[ωB97M-V//ωB97X-D3(BJ)] gas-phase dissociation GaH2(OEt)⁺ → GaH2 + OEt⁺ (rearranged) (remark: not checked against measurements): dissociation energy at 0 K = 1.05 eV
[HSE] aluminum nitride, Cl interstitial defect (Cl(i)), net charge +1 e: d(Cl–N) for the 2nd closest N atom = 2.25 Å, k_stretch(Cl–N) for the 2nd closest N atom to Cl = 4.2 eV/Å²
[r²SCAN+rVV10] N-covered RuAl(110) at a coverage of 16.0 N atoms/nm², starting from the clean surface, 1.00 nm² surface cell (remark: a rebuilt layer, which a real surface needn't reach; r2SCAN+rVV10's magnetism here may be an artefact): no. of broken back bonds (whole cell) = 39
[HSE] yttrium aluminum garnet (YAG), As atom occupying an Al lattice site (AsAl), at the 16a Wyckoff position with 6 O nearest neighbours, average distance 1.92 Å (remark: the host's gap may be too narrow): (0/2+) CTL above the VBM = 3.61 eV, (0/2+) CTL below the CBM = 2.68 eV
[r²SCAN] amorphous gallium zinc oxide with an atomic Ga:Zn ratio of 1:5, Zn atom (bonded to 4 O; 3.88 Å from the defect) (the lower in shift of 2 such) at an O vacancy holding one H (charge -1; as H on metal; the missing O was bonded to 4 Zn; nearest metals Zn at 1.8 Å, Zn at 1.8 Å, Zn at 2.2 Å, Zn at 2.7 Å and Zn at 3.3 Å) (remark: not checked against measurements; a learned potential made the glass; metals trap two of the electrons, and in HSE06 such forms are almost never as stable as charge +1; without the cell's charged background, about 0.2 eV higher per unit of positive charge; with the core hole its sign may differ): initial-state Zn 1s binding energy relative to the average for zinc in the defect-free film = -0.14 eV, defect-induced initial-state shift in the Zn 1s binding energy of the same atom = -0.03 eV
[optB86b-vdW on r²SCAN geometries] Ta4N3 [I4/mmm], dissolved Ni, an ordered alloy, rich limits set by the pure elements or spontaneous vacancies, ignoring other compounds (remark: not checked against measurements; this route is in doubt): equilibrium interstitial diffusion activation energy Q in the Ta-rich limit, measured from its lowest-energy site = 5.06 eV, equilibrium interstitial diffusion activation energy Q in the N-rich limit, measured from its lowest-energy site = 5.85 eV
[r²SCAN] a-Ga2O3, Ga atom (bonded to 6 O; to 4 O without the defect; 3.55 Å from the defect) at an O vacancy holding one H (charge +1; as H on metal; the missing O was bonded to 3 Ga; nearest metals Ga at 1.7 Å, Ga at 1.8 Å, Ga at 2.4 Å, Ga at 3.0 Å and Ga at 3.1 Å) (remark: such values missed their lab check; a learned potential made the glass; includes a lasting rearrangement of the glass): ⁷¹Ga C_Q = -13.4 MHz, η (EFG) = 0.34
[ωB97M-V without VV10//ωB97X-D3(BJ)] gaseous Te(NMe2), name: (dimethylamido)tellurium (remark: not checked against measurements): mean static electronic polarisability = 12.3 Å3
[ωB97M-V//ωB97X-D3(BJ)] V(OH)3⁺ → OH⁺ + V(OH)2 (gas phase) (remark: not checked against measurements): dissociation energy at 0 K = 9.16 eV
[a mean-field microkinetic model on rev-vdW-DF2 (worse than guessing on published processes)] thermal ALD of CoSi2 on Si-terminated CoSi2(111) from Co(acac)2, then SiH4, doses: 10 Pa for 2 s then 100 Pa for 10 s, with 5 s purges, acac: acetylacetonate (remark: this model missed its lab check; growth from the precursor alone may be false; the model has no sink for the precursor's carbon, so any that stays limits growth; saturation is unsure, as dense layers rebuild the surface; no growth of CoSi2, with solid SiO2 favoured; that may be false, as this functional puts deposition too far uphill): net growth per cycle of cobalt at a deposition temperature of 100 °C = 0.00 atoms/nm², net growth per cycle of silicon at a deposition temperature of 100 °C = 0.00 atoms/nm², net growth per cycle of cobalt at a deposition temperature of 200 °C = 0.00 atoms/nm², net growth per cycle of silicon at a deposition temperature of 200 °C = 0.00 atoms/nm², net growth per cycle of cobalt at a deposition temperature of 300 °C = 0.00 atoms/nm², net growth per cycle of silicon at a deposition temperature of 300 °C = 0.00 atoms/nm²
[r²SCAN+rVV10] clean Si(001)-2×1, band of the rock of SiH3 bonded to Si (2 modes per cell) at the reacting site after the step SiH4(g) → SiH3* + H* (at the two atoms of one dimer (bare Si and bare Si)), 2.4 nm² cell (remark: the product may have lower forms): intensity-weighted average harmonic wavenumber = 522 1/cm, ν̃_harm with H replaced by ²H = 413 1/cm
[CCSD(T)//ωB97X-D3(BJ)] ionizing electron–CH2FCHF2 collision producing CHF2 + CH2F⁺ + 2e in the gas phase, parent molecule: 1,1,2-trifluoroethane: thermodynamic energy threshold E_thr at 0 K = 13.00 eV